Computed values

* tetragonal Mo$_5$Si$_3$ (I4/mcm), (211) surface plane: r2SCAN meta-GGA E$_{vac}$ − E$_F$ 4.56 eV
* ErZnAl (P63/mmc), (10-13) surface: r2SCAN meta-GGA E$_{vac}$ − E$_F$ 3.62 eV
* Sr$_3$Ag$_4$Ga$_4$ (Immm), (107) surface plane: r2SCAN meta-GGA E$_{vac}$ − E$_F$ 3.37 eV
* SrNiGe$_2$ (Cmcm), (100) surface plane, no spin: r2SCAN meta-GGA E$_{vac}$ − E$_F$ 3.63 eV
* Zr$_4$AsTe$_5$ (C2/m), (001) surface plane: r2SCAN meta-GGA E$_{vac}$ − E$_F$ 5.02 eV
* Mn$_2$Pd$_5$Sn (Pbam), (100) surface plane: r2SCAN+rVV10 E$_{vac}$ − E$_F$ 4.37 eV
* LiMg2Ag2 (Cmcm), (101) surface: r2SCAN meta-GGA E$_{vac}$ − E$_F$ 3.38 eV
* BeB2 (Cmcm), (010) surface: r2SCAN meta-GGA E$_{vac}$ − E$_F$ 3.88 eV
* Zr2Ni2P3 (C2/m), (10-1) surface, no spin: r2SCAN meta-GGA E$_{vac}$ − E$_F$ 4.35 eV
* Fe$_4$Co$_3$ (R$\bar{3}$m), (10$\bar{1}$4) surface plane: r2SCAN meta-GGA E$_{vac}$ − E$_F$ 4.13 eV
* SbTe$_2$ (P$\bar{3}$m1), (01$\bar{1}$1) surface plane: r2SCAN+rVV10 E$_{vac}$ − E$_F$ 4.74 eV
* Nb$_5$AlSn$_2$ (I4/mcm), (110) surface plane: r2SCAN meta-GGA E$_{vac}$ − E$_F$ 4.47 eV
* Zr$_2$Zn (I4/mmm), (102) surface plane: r2SCAN+rVV10 E$_{vac}$ − E$_F$ 3.83 eV
* α-Ti (P6$_3$/mmc), (10$\bar{1}$2) surface plane: r2SCAN meta-GGA E$_{vac}$ − E$_F$ 3.50 eV; vs measured: Ti (P63/mmc): work function 4.33 eV (clean surface in vacuum)
* Y$_5$Ir$_4$Ge$_{10}$ (P4/mbm), (110) surface plane: r2SCAN meta-GGA E$_{vac}$ − E$_F$ 3.48 eV
* Mo$_2$MnB$_2$ (P4/mbm), (210) surface plane: r2SCAN meta-GGA E$_{vac}$ − E$_F$ 4.56 eV